compound  symmetry  case  theory  result  measured
Ba-I  -  biaxial ε$_{∥}$ = +1.5%, (001) plane  DFT (PBEsol)  ab-plane electron-phonon resistivity at 300 K 31.03 μΩ-cm; phonon-induced electrical resistivity in the c direction at 300 K 31.43 μΩ-cm; e-ph coupling constant 0.269; 300 K electron mean free path 9.289 nm  unstrained Ba (bcc, Im-3m): resistivity = 36 μΩ cm (273 K)
AsBSi$_{2}$  I$\bar{4}$2d, no. 122  biaxial ε$_{∥}$ = +1.5%, (001) plane  B3PW91  calculated minimum direct band gap 1.085 eV; E$_{strained}$ − E$_{unstrained}$ 5.116 meV/atom; ⟨σ$_{∥}$⟩ (tension positive) 3.380 GPa  -